{"formula": "BaTa2Se4", "sg": "Pmm2", "xc": "r²SCAN+rVV10", "ρ_calc [g/cm3]": 7.83, "cohesion energy [eV per atom]": 5.56}
{"formula": "Zr3Cu8P7", "sg": "R-3m", "xc": "DFT (r2SCAN)", "ρ_calc [g/cm3]": 6.11, "formation energy with respect to competing phases [meV/atom]": 2, "cohesion energy [eV per atom]": 4.66, "DOS(EF) [per eV per atom]": 0.14}
{"formula": "orthorhombic BaBr2", "sg": "Pnma", "xc": "r²SCAN+rVV10", "ρ_calc [g/cm3]": 4.90, "formation energy with respect to competing phases [meV/atom]": -844, "cohesion energy [eV per atom]": 4.29, "expt.": "density = 4.781 g/cm³ (orthorhombic, 298 K), cohesive energy = 3.97 eV per atom"}
{"formula": "K2Mo2Br5Cl3", "sg": "C2", "xc": "rev-vdW-DF2", "ρ_calc [g/cm3]": 3.79, "formation energy with respect to competing phases [meV/atom]": 49}
{"formula": "MnSbO3(OH)", "sg": "P2_1", "xc": "DFT (r2SCAN)", "ρ_calc [g/cm3]": 5.57, "formation energy with respect to competing phases [meV/atom]": 46, "cohesion energy [eV per atom]": 4.35}
{"formula": "RbV2F6", "sg": "Imma", "xc": "r²SCAN+U", "ρ_calc [g/cm3]": 3.54, "formation energy with respect to competing phases [meV/atom]": -10, "DOS(EF) [per eV per atom]": 0.18}
{"formula": "Ag2VO4", "sg": "C2/m", "xc": "r²SCAN+U", "ρ_calc [g/cm3]": 5.95, "formation energy with respect to competing phases [meV/atom]": 31}
{"formula": "KCr2F6", "sg": "P4mm", "xc": "r²SCAN+U", "ρ_calc [g/cm3]": 3.35, "DOS(EF) [per eV per atom]": 0.161}
{"formula": "SrSiH2", "sg": "Pnma", "xc": "DFT (r2SCAN)", "ρ_calc [g/cm3]": 3.10, "formation energy with respect to competing phases [meV/atom]": 59, "cohesion energy [eV per atom]": 3.22}
{"formula": "Cs2NaTiF6", "sg": "R-3m", "xc": "DFT (PBE)", "ρ_calc [g/cm3]": 4.04, "formation energy with respect to competing phases [meV/atom]": -24, "cohesion energy [eV per atom]": 4.52}
{"formula": "Cr3TeBr4Cl3", "sg": "P3m1", "xc": "r²SCAN+rVV10", "ρ_calc [g/cm3]": 4.21, "cohesion energy [eV per atom]": 3.30}
{"formula": "MnZn2As2", "sg": "Pmmn", "xc": "r²SCAN+rVV10", "ρ_calc [g/cm3]": 5.62, "formation energy with respect to competing phases [meV/atom]": 21, "cohesion energy [eV per atom]": 2.85}